Calculated properties

We ran HSE on Cd₄Zn₁₁Co₂SnS₁₈ (P3m1) and found that its calculated least direct gap is 2.18 eV.

When covellite CuS is calculated with r²SCAN, the magnetic moment is 0.0 μB per atom.

When LiYVO₄ (Cmcm) is calculated with r²SCAN, the density is 3.98 g/cm³, the energy above competing phases is 109 meV/atom and the cohesive energy is 6.08 eV/atom.

We ran r2SCAN+rVV10 on SbB3O6 (C2) and found that its bulk modulus is 63 GPa.

We ran r2SCAN+rVV10 on NiMnTe3 (R-3m) and found that its volume is 24 Å³ per atom.

We ran r2SCAN+U+rVV10 on ZnNiSb2O5 (P-1) and found that its formation energy is -1.3 eV per atom.

When La₈Fe₄Ti₄SiAs₃N₁₂ (P4mm) is calculated with r²SCAN, the formation energy is -1.4 eV per atom.

When the (100) surface of CrTe (Fm-3m) is calculated with r²SCAN, the work function is 4.3 eV.